zincblende GaSb (F-43m, No. 216), Re replacing Ga (ReGa) by r2SCAN+rVV10 -> rhenium Bader net charge at a total defect charge of 0 -0.04 e, rhenium Bader net charge at a total defect charge of -1 -0.13 e